Simulation summary

| Crystal | Case | Method | Remark | Oxygen-17 quadrupolar coupling C_Q [MHz] |
|---|---|---|---|---|
| a-In–Ga–Zn–O with cation ratio In:Ga:Zn = 3:2:1 | O atom (bonded to 3 In and 1 Ga at 1.92 to 2.43 Å), quenched sample no. 7, free of defects | HSE06 on r2SCAN geometries | such values missed their lab check; a learned potential made the glass | -3.13 |
| a-In–Ga–Zn–O with cation ratio In:Ga:Zn = 3:1:1 | O atom (bonded to 1 In, 1 Ga and 1 Zn at 1.83 to 2.16 Å), quenched sample no. 6, free of defects | HSE06 on r2SCAN geometries | such values missed their lab check; a learned potential made the glass | 3.06 |